Formula; Symmetry; System; experiment; Method; Remark; Result
tetragonal BaYF₅; P4/mmm; ε_biax = -2.25% in the (001) plane; -; r2SCAN; -; "energy relative to the unstrained structure 9.622 meV per atom; average in-plane stress (tensile positive) -5.055 GPa"
tetragonal BaAg₂Si₂; I4/mmm; -; -; HSE06; -; volume 21.8 A^3/atom
beta-Zn2P2O7; C2/m; -; Zn2P2O7 (α, C2/c): density = 4.1 g/cm³ (directly measured density); HSE06; -; "mass density 4.232 g/cm³; average nearest-neighbor distance 1.616 angstrom; unit-cell parameter a 6.585 angstrom; cell length b 8.301 angstrom; unit-cell edge length c 4.529 angstrom; angle between the a and c axes of the conventional cell 105.1 deg"
orthorhombic ordered Sn₀.₂₅Ge₀.₃₇₅Si₀.₃₇₅; Cmm2; -; -; HSE06; -; "VRH shear modulus G 49.19 GPa; polycrystalline Young's modulus (Hill) 119.9 GPa; polycrystalline Poisson's ratio ν (Hill average) 0.218; Vickers hardness (empirical model) 7.427 GPa; polycrystalline longitudinal sound velocity 5.464 km s⁻¹; transverse acoustic velocity v_T in polycrystalline form 3.280 km s⁻¹"
orthorhombic Cu₂SnGeTe₄; Fmm2; at the lattice parameters of Na₂SnGeTe₄; -; MACE-MPA-0 (machine-learned potential); without LO-TO splitting; maximum zone-center phonon frequency (no LO-TO splitting) 152 cm-1
tetragonal Ti₂RuZn; P4/mmm; -; -; PET-OMat-S (machine-learned potential); -; "VRH shear modulus G 66.72 GPa; polycrystalline Young's modulus (Hill) 173.5 GPa; C11 261.6 GPa; C12 85.31 GPa; C13 112.2 GPa; C33 175.7 GPa"
monoclinic ScPSe₃; P2₁/m; -; -; PBEsol; without LO-TO splitting; maximum zone-center phonon frequency (no LO-TO splitting) 349 cm-1
rhombohedral ordered Ge₀.₂₅Si₀.₇₅; R3m; (0001) plane strained biaxially by +1.6%, remaining dimensions unchanged; -; r2SCAN; -; "average nearest-neighbor distance 2.385 angstrom; minimum distance from Si to its nearest neighbors 2.362 angstrom; longest Si bond length in the first coordination shell 2.417 angstrom"
monoclinic CaTlInBr₂Cl₂; Cm; -; -; optPBE-vdW; -; volume 32.4 A^3/atom
tetragonal Rb₂NaLiSe₂; P4̄m2; -; -; PET-MAD-S 1.6 (machine-learned potential); -; ΔH_f -1.34 eV atom⁻¹
orthorhombic HgZn₃SeTeS₂; Pmm2; -; -; PBEsol; -; bulk modulus B_0 62 GPa
monoclinic Mg₆SSe₅; C2/m; -; -; SCAN+rVV10; -; volume 19.7 A^3/atom
orthorhombic NbRu₇; Cmm2; -; -; r2SCAN; -; volume 14.0 A^3/atom
orthorhombic FeGa₂; Pmmm; -; -; BLYP; -; ΔH_f -0.12 eV atom⁻¹
hexagonal Mn₂Ge; P6₃/mmc; -; -; r2SCAN+rVV10; -; volume 13.6 A^3/atom
L12 MnPt₃; -; ε_biax = +2% in the (111) plane; -; AM05; without LO-TO splitting; maximum zone-center phonon frequency (no LO-TO splitting) 212 cm-1
trigonal BaLuPd₂P₂; P3̄m1; at the lattice parameters of BaLaPd₂P₂; -; r2SCAN; -; ρλ figure of merit for c-axis transport 2327 10⁻¹⁶ Ω m²
rhombohedral Ni₃AgAu₂In₆; R3̄; ε_biax = +4.5% in the (0001) plane; -; r2SCAN; -; volume 20.9 A^3/atom
monoclinic SrGeN₂O₈; C2/m; -; -; HSE06; -; volume 10.7 A^3/atom
ilmenite-type ZnGeO3; R-3; -; -; SevenNet-0 (machine-learned potential); -; maximum zone-centre vibrational frequency of the computational cell 652.7 cm-1
hexagonal HfPd₂Zn; P6₃/mmc; -; -; HSE06; -; computed energy band gap 0.00 eV
tetragonal KRb₃Pt₂H₄; P4̄m2; uniaxial ε_[100] = -2.4%, ε_⊥ = 0; -; r2SCAN; -; low-frequency dielectric constant 6.3
tetragonal SrHfO₃; -; ε_biax = +3% in the (100) plane; -; r2SCAN; -; volume 14.2 A^3/atom
orthorhombic MnIrRhSn; Pmmm; -; -; PBEsol; not the ground state; net magnetic moment μ 1.07 Bohr magnetons per atom
tetragonal ordered Hg₀.₂Zn₀.₈S; I4̄; -; -; r2SCAN+SOC; -; CBM effective mass 0.18 mₑ
monoclinic ordered Ti₀.₅Zr₀.₅; P2₁/m; at the lattice parameters of TiTa; -; r2SCAN; doubtful: a control may not isolate what it is meant to, or may not be quite as described; "mean density of states in a window of roughly ±0.2 eV centred on E_F 1.150 states/eV per atom; Drude ħω_p (rms average over x, y and z) 4.130 eV; ⟨ρλ⟩ (orientational average) 9.939 10⁻¹⁶ Ω m²"
tetragonal CaGaN; P4/nmm; -; -; HSE06; doubtful: it includes the strain energy of another functional's geometry; ΔH_f -0.72 eV atom⁻¹
tetragonal Ca₂IrAgN; P4/mmm; -; -; r2SCAN-L; -; volume 19.4 A^3/atom
tetragonal Pt₂CuAl; P4/mmm; -; -; mBEEF; -; mean density of states in a window of roughly ±0.4 eV centred on E_F 0.204 states/eV per atom
hexagonal AlZr₄InC₂; P6̄m2; -; -; r2SCAN; -; volume 17.9 A^3/atom
monoclinic Sb₂BiPTe₂Se₄; Cm; -; -; HSE06+D3(BJ); -; CBM effective mass 0.25 mₑ
Sr2MoWO6; P-1; -; -; HSE06; -; ΔH_f -2.35 eV atom⁻¹